DFT results

Calculations on a surface Mo atom (bonded to H and 10 Mo; level with the adsorbate-free surface's top heavy atom) beside reacted Ta(NMe2)5 (split into C8H24N4Ta (on Mo) and C2H6N (on Mo)) on bare Mo(110) surface (coverage 0.89 per nm²) with r2SCAN ΔSCF on r2SCAN+rVV10 geometries (remark: its lab check passed, but had no case like this; other products may be lower) yield an EB(Mo 3d5/2) (EF = 0, calibrated to one experimental line) of 227.60 eV, a Mo 3d5/2 binding energy shift relative to the substrate peak of -0.29 eV, an initial-state Mo 3d5/2 chemical shift referenced to the substrate signal of -0.18 eV and a Mo 3d5/2 XPS shift due to final-state effects, measured from the substrate's own peak of -0.11 eV.